Computed values

PBEsol predicts that Vac_{U}⁰ in hexagonal Fe₃UB₂ [P6/mmm] (vs. pure elements, 36 atoms/cell) has an energy of formation of 4.44 eV. r²SCAN predicts that Ba_{Sr} (next to 4 Ag and 3 Ga) in orthorhombic GaAgSr₂ [Amm2] (1 in every 12 substituted) has an electronic DOS in a window of about ±0.4 eV centered on the Fermi energy of 0.760 states/eV per atom. r²SCAN+D3(BJ) predicts that Ga substituting for Ta in wolframite-type ScTaO4 [P2/c] (1 in 4) has a net spin magnetic moment per cell of 2 μ_B and a largest local spin magnetic moment μ_spin of 0.748 μ_B. SG4 gives Au_{Pd} (next to 8 Pd and 4 Sn) in tetragonal SnAgPd₂ [P4/mmm] (1 in every 16 substituted) an electronic DOS in a window of about ±0.4 eV centered on the Fermi energy of 0.500 states/eV per atom. HSE06 predicts that Hᵢ⁰ in triclinic CrTi₅C₂N₄ [P1] (vs. pure elements, 24 atoms/cell) (remark: doubtful: it includes the strain energy of another functional's geometry) has an energy of formation of 1.76 eV. PBEsol gives Si_{Sn} in hexagonal SnFe₃ [P6₃/mmc] (1 in every 6 substituted) an a of 5.274 Å, a c-axis lattice parameter of 4.243 Å, an average of the 12 shortest interatomic distances from the doping site of 2.577 Å and a volume change per atom of -3.080 %. LDA gives rhombohedral GaYO₃ [R3̄c] a cell volume per atom of 10.7 Å^3/atom. r²SCAN predicts that Ge_{Ga} (5-fold site) in orthorhombic ordered CaZn₂Ga₁.₅Al₀.₅ [C222] (1 in every 9 substituted) has an energy of substitution of -0.20 eV. HSE06 predicts that Sb_{Bi} in monoclinic BiScCa₂O₆ [P2₁/c] (1 in every 4 substituted) has a calculated largest eigenvalue gap in the neighborhood of the Fermi level of 3.808 eV and a calculated HOMO-LUMO gap of 3.808 eV. r²SCAN+SOC predicts that the (11-20) surface of BaZn [P63/mmc] (11.5 Å film) (remark: doubtful: it includes the strain energy of another functional's geometry) has a surface energy γ of 0.52 J/m^2. MACE-MPA-0 (machine-learned potential) gives orthorhombic ordered Rb₂KAs₀.₂₅P₀.₇₅ [Imm2] a Rb₂KAs–Rb₂KP mixing energy (P63/mmc endmembers as reference) of 0.434 meV atom⁻¹. r²SCAN predicts that Ni_{Sn} in D019 SnTi₃ (1 in every 6 substituted) has an a of 5.822 Å, a c-axis lattice parameter of 4.745 Å, an average of the 12 shortest interatomic distances from the doping site of 2.843 Å and a volume change per atom of -2.329 %. r²SCAN predicts that Zn_{Sn} in L12 SnPt₃ [Pm3̄m] (dopant: Zn, 11.1%) has an electronic DOS in a window of about ±0.4 eV centered on the Fermi energy of 0.386 states/eV per atom. HISS+SOC gives orthorhombic PdK₂F₃Br [Amm2] a calculated minimum vertical band gap of 3.551 eV. PET-OMat-S (machine-learned potential) gives monoclinic PtCo₃Fe(010) [P2₁/m] (t_film = 3.6 Å) a surface energy γ of 2.30 J/m^2. GAM predicts that tetragonal Au₄Mn₃(110) [I4/mmm] (t_film = 4.7 Å) (remark: not the ground state) has a net magnetic moment μ of 1.92 μ_B/atom. OFR2 gives cubic NiRh₇ [Fm3̄m] an electronic DOS in a window of about ±0.4 eV centered on the Fermi energy of 1.367 states/eV per atom, a degree of spin polarisation around EF of -3.41 % and a largest local spin magnetic moment μ_spin of 0.932 μ_B. r²SCAN gives the (10-11) surface of Pt3Zn2 [R-3m] (9.7 Å film) an electronic DOS in a window of about ±0.2 eV centered on the Fermi energy of 0.544 states/eV per atom. r²SCAN+SOC predicts that Nb2VW [P4/mmm] (remark: not the ground state; doubtful) has an electronic DOS in a window of about ±0.4 eV centered on the Fermi energy of 1.213 states/eV per atom. PBEsol gives P_{Hg}⁰ in monoclinic Sr₂HgPBi [P2₁/m] (vs. pure elements, 30 atoms/cell) (remark: doubtful: it relaxed to a cell whose proportions differ from the given one's by over 8%) an energy of formation of 0.65 eV. r²SCAN predicts that Vac_{Al}⁰ (site 3 of 3) in monoclinic ordered Ga₀.₅Al₀.₅As [Pm] (vs. pure elements, 48 atoms/cell) has an energy of formation of 4.50 eV. PBEsol gives monoclinic Co₆Ta₃AsP₅ [C2/m] (dopants close together) an electronic DOS in a window of about ±0.4 eV centered on the Fermi energy of 0.594 states/eV per atom and a pair interaction energy (negative = attractive) of -0.027 eV. PBEsol predicts that Tiᵢ⁰ in orthorhombic GaTi₃C [Cmmm] (30 atoms/cell) (remark: doubtful: the average over energy may be far from the value at the Fermi level itself, and can even change the other way) has an electronic DOS in a window of about ±0.4 eV centered on the Fermi energy of 0.688 states/eV per atom. PBEsol predicts that tetragonal Ni₁₄FeMn [P4/mmm] has an electronic DOS in a window of about ±0.4 eV centered on the Fermi energy of 1.315 states/eV per atom, a degree of spin polarisation around EF of -44.35 % and a largest local spin magnetic moment μ_spin of 3.060 μ_B. r²SCAN predicts that Cu substituting for Ag (4-fold site) in Ba2PdAg3Sb4 [P-4m2] (1 in 12) has an a of 4.854 Å, a c-axis lattice parameter of 11.22 Å, an average of the 4 shortest interatomic distances from the doping site of 2.658 Å and a volume change per atom of -0.801 %. HISS predicts that Pb substituting for V in corundum-type V2O3 [R-3c] (1 in 16) has a net spin magnetic moment per cell of 29 μ_B and a largest local spin magnetic moment μ_spin of 1.715 μ_B. HISS gives a 2D form of rhombohedral Bi₂CaS₄ [R3̄m] (2 layers thick) an electron affinity χ of 4.74 eV. PET-OMAD-S (machine-learned potential) gives Ta4W3 [Cm] a bulk elastic modulus of 218 GPa. r²SCAN predicts that W_{Zr} (site 2 of 2) in tetragonal NbZr₄C₅ [I4/mmm] (dopant: W, 5%) has an a of 3.287 Å, a c-axis lattice parameter of 23.21 Å, an average of the 6 shortest interatomic distances from the doping site of 2.234 Å and a volume change per atom of -1.076 %. r²SCAN+D3(BJ) gives monoclinic ordered TaSe₁.₅S₁.₅ [Pm] an electronic DOS in a window of about ±0.4 eV centered on the Fermi energy of 0.173 states/eV per atom and a TaSe₃–TaS₃ mixing energy (P21/m endmembers as reference) of 10.72 meV atom⁻¹. HSEsol predicts that rhombohedral AlCu₂Ba(101̄0) [R3̄m] (t_film = 7.4 Å) (remark: doubtful: it includes the strain energy of another functional's geometry) has a surface energy γ of 1.11 J/m^2. HSE06 gives Vac_{Ge}⁰ (site 6 of 7) in monoclinic Ge₇Si₅ [Pm] (silicon-rich, 24 atoms/cell) (remark: doubtful: it includes the strain energy of another functional's geometry) an energy of formation of 3.94 eV.